DFT results

DFT (r2SCAN) run on LaNiAl5 in P4/mmm finished: ħω_p (intraband, unscreened) = 5.03 eV, lowest principal unscreened plasma frequency = 3.54 eV, lowest-energy plasmon = 14.91 eV, total solar absorptance of an opaque surface = 41 %, light transmittance τv of a 10 nm layer = 16 %, spectral extent of optical hyperbolicity = 0.00 eV
DFT (r2SCAN) run on BaPdO3 in C2/m finished: rate of change of the band gap with pressure = -0.9 meV/GPa, calculated dE_g/d ln V = 0.07 eV, calculated hydrostatic deformation potential of the lowest direct gap (dE/d ln V) = -0.86 eV, hydrostatic bulk modulus = 78.4 GPa
DFT (r2SCAN) run on Sc2TeS in P63/mmc finished: average interband ε₂ between 800 and 2500 nm = 29
DFT (r2SCAN) run on Ba2PdZn6Ga in R-3m finished: average volume per atom = 22.3 A^3/atom